First-principles data

harmonic transition-state theory on r2SCAN+rVV10//rev-vdW-DF2 gives the reaction Rh(acac)(CO)* → Rh(acac)* + CO* on Rh(211) (acac: acetylacetonate) (remark: the same calculation in rev-vdW-DF2 missed its lab check on barriers; the slab's lower magnetic state isn't used) a log10(k<sub>f</sub>/s⁻¹) at 200 °C of 8.8, a log10(k<sub>f</sub>/s⁻¹) at 300 °C of 9.4, a log10(k<sub>f</sub>/s⁻¹) at 400 °C of 9.8 and a log10 of the reverse rate constant in s⁻¹ at 300 °C, per site at unit coverages of 8.0.
harmonic transition-state theory on RPBE//rev-vdW-DF2 predicts that Al(CH<sub>3</sub>)<sub>3</sub>_ads + MoO<sub>2</sub>Cl<sub>2</sub>_ads → Al(CH<sub>3</sub>)<sub>3</sub>Cl_ads + MoO<sub>2</sub>Cl_ads over Mo(111) (remark: only an estimate, as no saddle converged) has a base-10 logarithm of the per-site forward rate constant in s⁻¹ at 200 °C and unit coverages of -14.5, a base-10 logarithm of the per-site forward rate constant in s⁻¹ at 300 °C and unit coverages of -9.8, a base-10 logarithm of the per-site forward rate constant in s⁻¹ at 400 °C and unit coverages of -6.4 and a log10 of the reverse rate constant in s⁻¹ at 300 °C, per site at unit coverages of -4.5.
harmonic transition-state theory on rev-vdW-DF2 gives CH<sub>3</sub>CH(CH<sub>3</sub>)CH<sub>2</sub>C(CH<sub>3</sub>)CH<sub>3</sub>(ads) → CH<sub>3</sub>CH(CH<sub>3</sub>)CHC(CH<sub>3</sub>)CH<sub>3</sub>(ads) + H(ads) on the Ru(10-11) surface (remark: this method missed its lab check on barriers) a log10(k<sub>f</sub>/s⁻¹) at 200 °C of 13.0, a log10(k<sub>f</sub>/s⁻¹) at 300 °C of 13.1, a log10(k<sub>f</sub>/s⁻¹) at 400 °C of 13.1 and a log10 of the reverse rate constant in s⁻¹ at 300 °C, per site at unit coverages of 6.5.
harmonic transition-state theory on RPBE//rev-vdW-DF2 gives the reaction Ir(C2H4)(Cp)* → Ir(C2H4)* + (Cp)* on Ir(111) (remark: the barrier may be far too high, as the path may not begin at the reactant's lowest pose; DFT didn't follow the whole path) a log10(k<sub>f</sub>/s⁻¹) at 200 °C of 6.0, a log10(k<sub>f</sub>/s⁻¹) at 300 °C of 7.2, a log10(k<sub>f</sub>/s⁻¹) at 400 °C of 8.1 and a log10 of the reverse rate constant in s⁻¹ at 300 °C, per site at unit coverages of 1.7.
harmonic transition-state theory on rev-vdW-DF2 gives CHC* → C2* + H* on the Si-terminated (10-11) surface of hexagonal MoSi<sub>2</sub> (remark: this method missed its lab check on barriers; the barrier may be too low, as DFT didn't follow the whole path) a log10(k<sub>f</sub>/s⁻¹) at 200 °C of -3.3, a log10(k<sub>f</sub>/s⁻¹) at 300 °C of -0.3, a log10(k<sub>f</sub>/s⁻¹) at 400 °C of 1.8 and a log10 of the reverse rate constant in s⁻¹ at 300 °C, per site at unit coverages of 7.3.